First-principles data

Formula, Space group, System, Functional, Remark, Result
hydroxylated α-Al₂O₃(0001) surface with 15.3 bridging OH groups per nm², -, "C atom (bonded to 3 C; 3.0 Å above the adsorbate-free surface's top heavy atom) of intact adsorbed Mg(EtCp)2, coverage 0.73 per nm²", r2SCAN ΔSCF on r2SCAN+rVV10 geometries, "not checked against measurements; partly dissociated, with a bond stretched by over 18%", core-level C 1s binding-energy shift (relative to C bonded to 3 C and Mg in gaseous Mg(EtCp)2) -2.83 eV; initial-state part of the C 1s shift (relative to C bonded to 3 C and Mg in gaseous Mg(EtCp)2) -1.87 eV; final-state (screening) part of the C 1s shift (relative to C bonded to 3 C and Mg in gaseous Mg(EtCp)2) -0.96 eV
cubic BN, -, "Cu substitutional on B, charge 0, spin 1, about C2v symmetry, nucleus: Cu with 4 N at 1.79 to 1.82 Å, part of the defect and with the most spin", r2SCAN on HSE06 geometries, "transition-metal guests' couplings missed their lab check; much of the isotropic part may be the PAW potential's error; the orbital term is left out, and may be large", ⁶³Cu isotropic hyperfine constant -152 MHz
monoclinic P21/c ZrO₂ co-doped with Y (6.25%) and Mo (3.12%) on the cation sublattice, -, "stress-free, one quasi-random Zr29Y2MoO64 cell", r2SCAN+rVV10, not checked against measurements, relative energy (polar Pca2_1 phase = 0) -26.3 meV per formula unit
monoclinic As2Se3, P21/c, "Re on As's site, on the 4e site with 3 Se neighbours at a mean 2.43 Å", DD-RSH-CAM, "a lower state may be missing; spin-orbit coupling matters here, and is left out; less sure for a partly filled d or f shell; a charge may not be stable", (+2/+1) thermodynamic transition level above the valence band edge 0.16 eV; (+2/+1) thermodynamic transition level below the conduction band edge 1.99 eV
SnF4(001), -, "reaction Sn* + DME(g) → Sn(DME)* (DME = 1,2-dimethoxyethane) at a top Sn atom (originally bonded to 6 F), 1.65 nm² cell", HSE06-D3(BJ)//r2SCAN+rVV10, not checked against measurements, reaction energy of the ligand's uptake -0.97 eV
elementary step Ni(CH₃)Cl* + H* → NiCl* + CH₄* on Ni(111), -, -, harmonic transition-state theory on optB88-vdW//rev-vdW-DF2, "the same calculation in rev-vdW-DF2 missed its lab check on barriers; the saddle is only one stage's, and another may be higher; DFT didn't follow the whole path", "log₁₀(k1/s⁻¹), forward step, per site with θ = 1 for each adsorbed reactant, T = 200 °C 7.5; log₁₀(k1/s⁻¹), forward step, per site with θ = 1 for each adsorbed reactant, T = 300 °C 8.6; log₁₀(k1/s⁻¹), forward step, per site with θ = 1 for each adsorbed reactant, T = 400 °C 9.4; log10 of the reverse rate constant in s⁻¹ at 300 °C, per site at unit coverages 8.2"
antiparallel CdI₂-type ZnBr₂ bilayer sliding from AbC AcB to AbC BaC stacking, -, "sites lettered from the bottom, anions in capitals", r2SCAN+rVV10, -, lattice constant (fixed at the monolayer value) 3.724 Å
amorphous indium gallium zinc oxide with an atomic ratio of In:Ga:Zn = 3:2:1, -, "Ga atom (bonded to 5 O at 1.83 to 2.22 Å) (the lower in coupling of 2 such), defect-free, quenched sample 4", HSE06 on r2SCAN geometries, such values missed their lab check; a learned potential made the glass, ⁷¹Ga C_Q -24.7 MHz
"a free-standing (0001) film of 7 cation layers cut from α (corundum, R-3c) Al2O3", -, "indexed on a 4.8 × 4.8 × 13.0 Å cell, 2×2 cell, bare, doped with 1 Sc for Al per 78 Å² cell, dopants in the second cation layer", r2SCAN+rVV10, not checked against measurements, ECN_av(Sc) 6.0; mean scandium bond length ⟨d⟩ 2.045 Å; average Bader effective charge of Sc 2.08 e; avg. bond-vector change (far from dopants) 0.00 Å
baddeleyite-type HfO₂, -, "(La(Hf)–Cuᵢ) defect complex, in its lowest form at each charge", r²SCAN, not checked against measurements, "defect relaxation volume in charge state +2 at EF = E_VBM 22.6 Å^3; Ω_rel for q = +2 with EF at the conduction-band minimum 24.4 Å^3; formation energy shift per percent of tensile biaxial (001) strain, q = +2, at EF = EV -389 meV/%; dE_f/dε (uniaxial stress ∥ [100], tensile ε > 0, q = +2, EF = E_VBM) -152 meV/%"
an O vacancy near the interface of amorphous La2O3 on amorphous HfO2, -, "4.1 Å into the amorphous HfO2 from interface 2, at a site bonded to 3 Hf", HSE, one site in one model; this method missed its lab check, "A_iso(177Hf) of the atom with the highest spin population, q = -1 -40.5 MHz"
clean β-Ga₂O₃(010) surface, -, "surface Ga atom (bonded to 3 O, and to Cl of the adsorbate; 0.1 Å above the adsorbate-free surface's top heavy atom; Ga-O 1.81 to 1.91 Å, Ga-adsorbate Cl 2.22 Å) beside reacted ZrCl4 (split into Cl3Zr (on Ga and O) and Cl (on Ga)), coverage 0.73 per nm²", r2SCAN on r2SCAN+rVV10 geometries, "the surface is metastable, as it has a lower form; other products may be lower", "Bader atomic charge q(Ga) in the electronic ground state 1.80 e; Ga Bader charge (core-hole state, incl. hole charge) 2.14 e"